BaPdTe (I41md) by PBEsol -> elastic stiffness coefficient c33 118.0 GPa, elastic stiffness coefficient c44 20.83 GPa, ν_VRH 0.318, longitudinal wave speed cL in a polycrystal 3.589 km/s, aggregate shear-wave velocity VS 1.854 km/s, elastic-constant Debye temperature TD 202.7 K
V10Ge7 (P-31m) by PBEsol -> elastic stiffness coefficient c33 341.9 GPa, elastic stiffness coefficient c44 89.73 GPa, ν_VRH 0.263
Nb3Al2 (P4/mbm) by PBEsol -> elastic stiffness coefficient c33 262.5 GPa, elastic stiffness coefficient c44 124.0 GPa, ν_VRH 0.246, longitudinal wave speed cL in a polycrystal 6.779 km/s, aggregate shear-wave velocity VS 3.932 km/s, elastic-constant Debye temperature TD 507.2 K
TaNb2VN4 (P-6m2) by PBEsol -> elastic stiffness coefficient c33 837.1 GPa, elastic stiffness coefficient c44 237.5 GPa, ν_VRH 0.220, longitudinal wave speed cL in a polycrystal 8.231 km/s, aggregate shear-wave velocity VS 4.929 km/s, elastic-constant Debye temperature TD 750.6 K
NiRb2Br4Cl2 (I4/mmm) by PBEsol -> elastic stiffness coefficient c33 22.59 GPa, elastic stiffness coefficient c44 8.78 GPa, ν_VRH 0.290, longitudinal wave speed cL in a polycrystal 2.382 km/s, aggregate shear-wave velocity VS 1.295 km/s, elastic-constant Debye temperature TD 141.9 K
InY4Se3 (I4/mmm) by HSE06 -> elastic stiffness coefficient c33 169.2 GPa, elastic stiffness coefficient c44 28.39 GPa, ν_VRH 0.248, longitudinal wave speed cL in a polycrystal 4.692 km/s, aggregate shear-wave velocity VS 2.715 km/s, elastic-constant Debye temperature TD 305.2 K
Ni9Si2Sb (P4/mmm) by HSE06 -> elastic stiffness coefficient c33 314.9 GPa, elastic stiffness coefficient c44 115.1 GPa, ν_VRH 0.303
Mg6YLa (P4/mmm) by PBEsol -> elastic stiffness coefficient c33 57.99 GPa, elastic stiffness coefficient c44 40.54 GPa, maximum zone-centre vibrational frequency of the computational cell 238.3 cm^-1, ν_VRH 0.226, longitudinal wave speed cL in a polycrystal 4.939 km/s, aggregate shear-wave velocity VS 2.937 km/s